First-principles data

r2SCAN run on Rh4Ga3Ge [P4/mmm] finished: number of electrons in occupied 4s states per Ge atom = 1.3, germanium 4s band centre (filled states only, Fermi level at zero) = -10.07 eV, number of electrons in occupied 4p states per Ge atom = 2.5, germanium 4p band centre (filled states only, Fermi level at zero) = -5.19 eV